Calculated properties

HSE predicts that a Zn vacancy in InGaZnO4 [P2/m, #10] (Ga and Zn ordered in rows, charge +1, spin 1/2, about C1 symmetry, nucleus: O with 1 O at 1.32 Å, 1 Ga at 2.03 Å and 1 Zn at 2.18 Å, 1.32 Å from the atom with the most spin) (remark: the state is in doubt) has a N_p↑ − N_p↓ in the atom's PAW sphere of 0.286 electrons.

r2SCAN+rVV10 predicts that Si2H6 adsorbed on dried amorphous SiO2 surface exposing strained Si sites (free OH density 1.4 nm⁻²) (surface cell area 1.45 nm²) (remark: not checked against measurements; a lower, reacted state exists; one patch of a glass that a learned potential made; the slab has a lower form) has an adsorption energy for molecular (undissociated) adsorption, negative if favorable of -0.50 eV.

rev-vdW-DF2 predicts that SiHCl3 adsorbed on Si-terminated C54-TiSi2(111) precovered with 8.8 Si per nm² (1.36 nm² cell) has a longest intra-adsorbate Cl-Si bond length of 2.05 angstrom and an adsorbate Si–H bond length of 1.48 angstrom.

GGA-PBEsol gives a Sn atom occupying an In lattice site in hexagonal InN (in the q = +1 charge state) (remark: the host's gap nearly or wholly closes in this functional) a force constant k of the Sn–N stretch (4 nearest N atoms) of 9.1 eV/Å².

HSE predicts that h-BN (monolayer, free-standing), defect: Sn_N (remark: such sites, shapes and spins missed their lab check) has a net magnetic moment from spin at q = -1 of 0.0 μB, a nearest-neighbor Sn–B distance in charge state -1 of 2.25 angstrom and a Bader charge on Sn (q = -1) of 0.13 e.

CCSD(T)//ωB97X-D3(BJ) gives the SiFClI + I channel of gas-phase SiFClI2 dissociation (remark: not checked against measurements) a bond cleavage energy at 0 K of 3.05 eV.

r²SCAN gives a Mo interstitial in cubic perovskite SrTiO3 (remark: this charge state isn't settled) a shortest Mo–O bond length, q = +4 of 1.91 angstrom.

transition-state theory on RPBE gives a single Ru adatom on Pd-substituted Co(0001) (Pd in 1/4 of the top layer) (remark: not checked against measurements; the added element's arrangement is assumed; the prefactor is assumed, and may be tenfold off) an exchange frequency per pathway with a surface atom at 25 °C of 5.4e-12 s⁻¹, an exchange frequency per pathway with a surface atom at 100 °C of 3.6e-07 s⁻¹, an exchange frequency per pathway with a surface atom at 250 °C of 0.12 s⁻¹ and an exchange frequency per pathway with a surface atom at 400 °C of 130 s⁻¹.

PBE0-D3(BJ)//ωB97X-D3(BJ) gives the gas-phase dissociation SiH3(StBu) → SiH3 + StBu (remark: not checked against measurements) a bond cleavage energy at 0 K of 3.51 eV.

binary-encounter-Bethe (BEB) theory on Hartree-Fock orbitals with an ωB97M-V threshold predicts that gaseous Co(CO)2(NO)(OH2) (name: aquadicarbonyl(nitrosyl)cobalt) (remark: not checked against measurements; its ionization threshold is unsure; Hartree-Fock's electronic state may differ from DFT's; spin-contaminated) has a peak electron-impact total ionization cross section (TICS) of 12.5 Å² and an electron energy at which the ionization cross section peaks of 106 eV.

r²SCAN gives Re on Si's site in β-Si3N4 [P63/m] (net spin 1 μB at charge 0 and 0 μB at charge -1) (remark: such energies were too low in their lab check) a vertical emission energy for recombination of a conduction band electron with the defect in charge state 0 of 1.41 eV, an E_abs for electron photoemission to the conduction band from q = -1 (vertical) of 2.70 eV, a vertical emission energy for radiative hole capture at charge state -1 of 2.29 eV and a vertical absorption energy for exciting a valence band electron to the defect at charge 0 of 3.58 eV.

vdW-DF2 gives HF adsorbate on the clean (0001) surface of rhenium (molecularly adsorbed at 0.95 per nm²) (remark: the same calculation in r2SCAN+rVV10 missed its lab check) a binding energy to the surface (negative if bound) of -0.18 eV.

unimolecular rate theory on r2SCAN-D4//PBE0-D3(BJ) predicts that gaseous P(CH3)3 (10 Pa in 100 Pa N2) (remark: the same calculation in ωB97M-V missed its lab check on main-group rates) has a log10 of the upper limit to the total single-step unimolecular decomposition rate in s⁻¹ at 100 °C of -20.3, a log10 of the upper limit to the total single-step unimolecular decomposition rate in s⁻¹ at 200 °C of -12.0, a log10 of the upper limit to the total single-step unimolecular decomposition rate in s⁻¹ at 300 °C of -6.6, a log10 of the upper limit to the total single-step unimolecular decomposition rate in s⁻¹ at 400 °C of -2.9 and a temperature at which the upper bound on the total single-step unimolecular decomposition rate constant reaches 0.01 s⁻¹ of 430 °C.

r²SCAN predicts that a Zn atom (bonded to 4 O; 3.80 Å from the defect) at an O vacancy (charge +2; the missing O was bonded to 1 In, 1 Ga and 1 Zn; nearest metals Zn at 2.4 Å, In at 2.5 Å, Ga at 2.8 Å, Zn at 3.1 Å and Zn at 3.3 Å) in amorphous phase of In-Ga-Zn-O with 1:3:2 cation stoichiometry (remark: not checked against measurements; a learned potential made the glass; without the cell's charged background, about 0.2 eV higher per unit of positive charge; with the core hole its sign may differ) has an initial-state chemical shift of the Zn 1s binding energy from its mean in the defect-free film of -0.28 eV and an initial-state ΔBE(Zn 1s) vs. the same atom without the defect of -0.32 eV.

r2SCAN+rVV10 gives N substituting for O at the 180° domain wall on (100) in ferroelectric orthorhombic (Pca2_1) ZrO2 (with the tetragonal pattern reversed and the polar layers in register, charge -1, defect at (0.25, 0.25, 0.25) of the non-polar parent's cell, 4-fold O site, one defect per 51 Å² of wall) (remark: not checked against measurements; uncorrected for its images' field, which can attract the wall) a defect–domain-wall binding energy (positive = attractive) of -0.009 eV and a magnitude of the energy change of the defect from one domain to the other of 0.003 eV.

r²SCAN predicts that defect complex V_O + 2 H near the heterointerface of an amorphous Al2O3 film on amorphous InGa3Zn2O8 (at a depth of 4.9 Å in amorphous InGa3Zn2O8 from interface 1) (remark: one site in one model; one charge is only metastable; the glass itself may hold the carrier; the passivant doesn't stay bonded at the defect; a nearby site is lower; a lower state of another sort isn't counted; includes a wider rearrangement of the stack; an unsure charge correction; the same calculation in HSE06 missed its lab check) has an E_t − E_v (+4/+3), a-InGa3Zn2O8 of 1.73 eV.

rev-vdW-DF2 predicts that the decomposition SiClF2* → SiClF* + F* over Si-terminated PtSi(011), indexed with b < a < c (remark: not checked against measurements) has a reaction energy with each species adsorbed separately of -0.20 eV.

HSE predicts that H on O's site in a stack of orthorhombic Hf0.5Zr0.5O2 between TiN(111) electrodes (0.9 Å from the electrode's outer plane at interface 1, at a site bonded to 3 Ti + 1 Zr, 6.3×10¹³ per cm²) (remark: one site in one model; includes a false magnetism of the electrode; far spins add noise; not checked against measurements) has a defect formation energy for electrons exchanged with the electrode Fermi level, with respect to H2 and O2 molecules of 4.76 eV.

r²SCAN predicts that chlorine substituting for nickel at the Σ7 (321)[-111] symmetric tilt grain boundary in CsCl-type NiAl (on the most open Ni site of the GB, 1 solute/0.92 nm²) (remark: not checked against measurements) has a solute segregation energy, referenced to a substitutional site in bulk NiAl (negative values favour segregation) of -1.58 eV.

r²SCAN predicts that BaAl2Si2 [Cmcm, #63] (r2SCAN-optimized geometry with lattice parameters a < c < b) has a G/A (ballistic) across (111) of 0.146 ×10¹⁵ S/m².

r2SCAN-D4//ωB97X-D3(BJ) gives the gas-phase dissociative electron attachment e⁻ + RuCpEt → RuEt + Cp⁻ (remark: not checked against measurements; a species has a lower, rearranged form) a thermodynamic threshold (T = 0 K) of 2.42 eV.

r2SCAN+rVV10//rev-vdW-DF2 gives dissociation of adsorbed cyclo[C(CH2CH3)CH(O)CHCHCHCH] into cyclo[C(CH2CH2)CH(O)CHCHCHCH]* and H* on Ru(10-11) (remark: not checked against measurements) a reaction energy with each species adsorbed separately of -0.49 eV.

PBEsol on HSE06 geometries gives a defect pair of a H interstitial and an O vacancy in monoclinic HfO2 (charge -2, spin 1/2, on the O site with 4 Hf at a mean 2.20 Å, about C1 symmetry, nucleus: Hf with 1 H at 2.05 Å and 6 O at 2.06 to 2.28 Å, 3.22 Å from the atom with the most spin) a net spin within the atom's Voronoi cell of 0.105 electrons.

GGA-PBEsol gives the Σ65 (11 3 0)[001] symmetric tilt grain boundary in bcc Mo (remark: the same calculation in r2SCAN missed its lab check) a grain boundary energy of 2.099 J/m^2.